DFT results

Compound	Symmetry	Case	Method	Result
V₂MoRu	Fm3̄m	-	WC	electronic density of states near the Fermi level (within about 0.2 eV) 0.540 states/eV per atom
CoCu	P6̄m2	+2% uniaxial strain along [11-20]	DFT (r2SCAN)	electronic density of states near the Fermi level (within about 0.2 eV) 0.589 states/eV per atom; average Fermi velocity 4.842 10⁵ m/s; spin polarization around the Fermi energy -53.28 %; highest spin magnetic moment among all atomic sites 1.984 μ_B
CaC2-type lanthanum dicarbide	-	-	rev-vdW-DF2	electronic density of states near the Fermi level (within about 0.2 eV) 0.328 states/eV per atom; average Fermi velocity 7.501 10⁵ m/s
Si2CGe	P3m1	at 12 GPa	DFT (r2SCAN)	electronic density of states near the Fermi level (within about 0.2 eV) 0.178 states/eV per atom